Ti2Co3Sn [P-3m1], (0001) surface; r2SCAN; surface energy 2.2 J/m2
Sc₂GeSe₄ [Fd3̄m, #227], bismuth substituting for selenium; the study of a defect (r2SCAN+rVV10, against HSE06's band edges); defect's formation energy in mid-gap, under the growth that favours it 2.19 eV
HfCu₂Se₃ [C2/m, #12]; r2SCAN; volume 21 Å³/atom
Mg2InPN4 [Pmn21]; HSE06; net magnetic moment 0.0 μB/atom
SnZn₈Hg₇S₁₆(21̄5) surface [P1, #1]; r2SCAN; surface energy 0.3 J/m2
TaPdBa₄O₈(100) surface [Cmmm, #65]; r2SCAN; surface energy 0.8 J/m2
CsCl-type PdCa(211) surface [Pm3̄m, #221]; r2SCAN+rVV10; work function 2.9 eV
GeSi₃ [P4̄m2, #115]; r2SCAN; formation energy 0.0 eV/atom
Sc₃PN(131) surface [Cmcm, #63]; r2SCAN+rVV10; surface energy 1.5 J/m2
rhombohedral neodymium oxide fluoride [R3̄m, #166]; vdW-DF3-opt2; density 6.67 g/cm³; energy above competing phases -51 meV/atom; vs lab value: NdOF (phase not stated): density = 6.69 g/cm³
Mg3Ag4In [R-3m], (01-18) surface, slab: large; the study of adsorption in BEEF-vdW (on RPBE's structures); spread of the adsorption energy of H over BEEF-vdW's ensemble 0.13 eV; spread of the adsorption energy of CO over BEEF-vdW's ensemble 0.13 eV; spread of the adsorption energy of H less that of CO over BEEF-vdW's ensemble 0.10 eV
Tb3Au2In3 [P-62m]; r2SCAN; formation energy -0.8 eV/atom
Cu₃BiSe₄(102) surface [I4̄2m, #121]; r2SCAN; work function 5.1 eV
Ga₂Cd₅Se₈ [I4̄m2, #119]; r2SCAN+rVV10; energy of the cheapest swap of two unlike atoms 0.18 eV
Sc4C3 [I-43d]; HSE06 with spin-orbit coupling where it matters, at 300 K; density-of-states mass of the electrons in HSE06 0.96 mₑ
Be₃Ni₄Ge(111) surface [P4/mmm, #123], treated as non-magnetic; r2SCAN+rVV10; work function 4.7 eV